First-principles data

Q: What does CCSD(T)//ωB97X-D3(BJ) give for the gas-phase dissociative ionization e⁻ + WO(OMe) → WO⁺ + OCH3 + 2 e⁻ (remark: not checked against measurements)?
A: The thermochemical threshold energy at 0 K is 12.29 eV.

Q: What does r²SCAN-D4//ωB97X-D3(BJ) give for the gas-phase dissociative ionization e⁻ + PH(SiH3) → P(SiH3) + H⁺ + 2 e⁻ (remark: not checked against measurements)?
A: The thermochemical threshold energy at 0 K is 16.83 eV.

Task: estimate the ωB97M-V//ωB97X-D3(BJ) result for the gas-phase dissociative electron attachment e⁻ + n-C6H14 → nBu + C2H5⁻ (parent molecule: hexane) (remark: not checked against measurements).
Answer: thermochemical threshold energy at 0 K 3.97 eV

Task: estimate the r²SCAN-D4//ωB97X-D3(BJ) result for the gas-phase ion-pair formation e⁻ + SnH2Cl → SnHCl⁺ (rearranged) + H⁻ + e⁻ (remark: not checked against measurements).
Answer: thermochemical threshold energy at 0 K 9.61 eV

Q: What does ωB97M-V//ωB97X-D3(BJ) give for the gas-phase dissociative electron attachment e⁻ + Bi(OMe)3 → Bi(OMe)2 + OCH3⁻ (remark: not checked against measurements)?
A: The thermochemical threshold energy at 0 K is 1.26 eV.

Task: estimate the CCSD(T)//ωB97X-D3(BJ) result for the gas-phase ion-pair formation e⁻ + CBr → C⁺ + Br⁻ + e⁻ (remark: not checked against measurements).
Answer: thermochemical threshold energy at 0 K 11.26 eV

Task: estimate the ωB97M-V//ωB97X-D3(BJ) result for the electron-induced heterolytic cleavage OsBr$_3$ → OsBr$_2$⁺ + Br⁻ in the gas phase (remark: not checked against measurements).
Answer: thermochemical threshold energy at 0 K 8.37 eV

Q: What does B2GP-PLYP-D3(BJ)//ωB97X-D3(BJ) give for the gas-phase ion-pair formation e⁻ + SiMe2(iPr) → SiMe2⁻ + iPr⁺ + e⁻ (remark: not checked against measurements)?
A: The thermochemical threshold energy at 0 K is 9.30 eV.

Q: What does ωB97M-V//ωB97X-D3(BJ) give for the electron-attachment-induced fragmentation of vapor-phase As$_2$H$_4$ into AsH$_2$AsH⁻ and neutral H (parent molecule: diarsane) (remark: not checked against measurements)?
A: The thermochemical threshold energy at 0 K is 1.52 eV.

Q: What does ωB97M-V//ωB97X-D3(BJ) give for the gas-phase electron-impact dissociative ionization POBr$_2$ + e⁻ → O⁺ + PBr$_2$ + 2e⁻ (remark: not checked against measurements)?
A: The thermochemical threshold energy at 0 K is 18.60 eV.

Q: What does r²SCAN-D4//ωB97X-D3(BJ) give for the gas-phase dissociative electron attachment e⁻ + CoCp(CO) → CoCp⁻ + CO (remark: not checked against measurements; a structure keeps a stray imaginary mode)?
A: The thermochemical threshold energy at 0 K is 1.60 eV.

Q: What does r²SCAN-D4//ωB97X-D3(BJ) give for the gas-phase electron-impact dissociative ionization SeHCl + e⁻ → Cl⁺ + SeH + 2e⁻ (remark: not checked against measurements)?
A: The thermochemical threshold energy at 0 K is 15.56 eV.

Q: What does ωB97M-V//ωB97X-D3(BJ) give for the gas-phase dissociative electron attachment e⁻ + BMe2(AsH3) → BMe(AsH3)⁻ + CH3 (remark: not checked against measurements; the neutral has a lower form)?
A: The thermochemical threshold energy at 0 K is 3.54 eV.

Task: estimate the PBE0-D3(BJ)//ωB97X-D3(BJ) result for the electron-induced heterolytic cleavage PHCl$_2$ → PCl$_2$⁺ + H⁻ in the gas phase (remark: not checked against measurements).
Answer: thermochemical threshold energy at 0 K 11.02 eV

Task: estimate the r²SCAN-D4//ωB97X-D3(BJ) result for SbClBr⁺ formation from gas-phase SbCl$_2$Br (e⁻ + SbCl$_2$Br → SbClBr⁺ + Cl + 2e⁻) (remark: not checked against measurements).
Answer: thermochemical threshold energy at 0 K 11.56 eV

Q: What does PBE0-D3(BJ)//ωB97X-D3(BJ) give for the RhF⁻ + NH$_2$ channel of dissociative attachment to RhF(NH$_2$) in the gas phase (remark: not checked against measurements; a ground state's spin is unsure)?
A: The thermochemical threshold energy at 0 K is 1.58 eV.

Q: What does PBE0-D3(BJ)//ωB97X-D3(BJ) give for the loss of Cl⁻ from SiCl$_3$Br on gas-phase electron attachment to leave neutral SiCl$_2$Br (remark: not checked against measurements)?
A: The thermochemical threshold energy at 0 K is 0.97 eV.

Q: What does B2GP-PLYP-D3(BJ)//ωB97X-D3(BJ) give for the electron-induced heterolytic cleavage GaH$_2$I → GaHI⁺ + H⁻ in the gas phase (remark: not checked against measurements)?
A: The thermochemical threshold energy at 0 K is 9.78 eV.

Task: estimate the PBE0-D3(BJ)//ωB97X-D3(BJ) result for the electron-induced heterolytic cleavage CFClI → CFI⁺ + Cl⁻ in the gas phase (remark: not checked against measurements).
Answer: thermochemical threshold energy at 0 K 8.59 eV

Q: What does ωB97M-V//ωB97X-D3(BJ) give for the gas-phase dissociative ionization e⁻ + AlMe2(PH3) → AlMe(PH3) + CH3⁺ + 2 e⁻ (remark: not checked against measurements)?
A: The thermochemical threshold energy at 0 K is 11.74 eV.

Q: What does ωB97M-V//ωB97X-D3(BJ) give for the gas-phase dissociative ionization e⁻ + GaH(OMe) → GaH⁺ + OCH3 + 2 e⁻ (remark: not checked against measurements)?
A: The thermochemical threshold energy at 0 K is 10.66 eV.

Task: estimate the PBE0-D3(BJ)//ωB97X-D3(BJ) result for the gas-phase dissociative electron attachment e⁻ + C2F2 → C2F + F⁻ (parent molecule: difluoroacetylene) (remark: not checked against measurements).
Answer: thermochemical threshold energy at 0 K 2.16 eV

Task: estimate the CCSD(T)//ωB97X-D3(BJ) result for the gas-phase dissociative ionization e⁻ + GeH(vinyl) → GeH⁺ + C2H3 + 2 e⁻ (remark: not checked against measurements).
Answer: thermochemical threshold energy at 0 K 10.93 eV

Q: What does r²SCAN-D4//ωB97X-D3(BJ) give for the gas-phase dissociative ionization e⁻ + Sn(nBu)Cl3 → SnCl3 + nBu⁺ (rearranged) + 2 e⁻ (remark: not checked against measurements)?
A: The thermochemical threshold energy at 0 K is 9.63 eV.

Task: estimate the PBE0-D3(BJ)//ωB97X-D3(BJ) result for the loss of F⁻ from SbFCl on gas-phase electron attachment to leave neutral SbCl (remark: not checked against measurements).
Answer: thermochemical threshold energy at 0 K 1.03 eV

Q: What does r²SCAN-D4//ωB97X-D3(BJ) give for the gas-phase dissociative electron attachment e⁻ + SeHCl → SeCl + H⁻ (remark: not checked against measurements)?
A: The thermochemical threshold energy at 0 K is 2.26 eV.

Task: estimate the B2GP-PLYP-D3(BJ)//ωB97X-D3(BJ) result for ZrBr⁺ formation from gas-phase ZrBr$_2$ (e⁻ + ZrBr$_2$ → ZrBr⁺ + Br + 2e⁻) (remark: not checked against measurements).
Answer: thermochemical threshold energy at 0 K 11.23 eV

Task: estimate the ωB97M-V//ωB97X-D3(BJ) result for the electron-induced fragmentation of a free GeCl$_3$(NSi$_2$H$_6$) molecule into GeCl$_3$ + NSi$_2$H$_6$⁺ + 2e⁻ with the ion in a rearranged structure (remark: not checked against measurements).
Answer: thermochemical threshold energy at 0 K 9.54 eV

Task: estimate the B2GP-PLYP-D3(BJ)//ωB97X-D3(BJ) result for the gas-phase dissociative electron attachment e⁻ + RuCp(allyl) → RuCp + allyl⁻ (remark: not checked against measurements).
Answer: thermochemical threshold energy at 0 K 3.63 eV

Q: What does B2GP-PLYP-D3(BJ)//ωB97X-D3(BJ) give for the gas-phase dissociative electron attachment e⁻ + AlMe(OH)2 → Al(OH)2⁻ + CH3 (remark: not checked against measurements)?
A: The thermochemical threshold energy at 0 K is 2.19 eV.

Q: What does B2GP-PLYP-D3(BJ)//ωB97X-D3(BJ) give for the gas-phase dissociative electron attachment e⁻ + Mn(OH)(CO)3 → Mn(OH)(CO)2⁻ + CO (remark: not checked against measurements; the double hybrid and the other functionals disagree; a ground state's spin is unsure)?
A: The thermochemical threshold energy at 0 K is 1.13 eV.

Task: estimate the B2GP-PLYP-D3(BJ)//ωB97X-D3(BJ) result for the gas-phase dissociative ionization e⁻ + Si(allyl)Me3 → Si(allyl)Me2⁺ + CH3 + 2 e⁻ (remark: not checked against measurements).
Answer: thermochemical threshold energy at 0 K 9.69 eV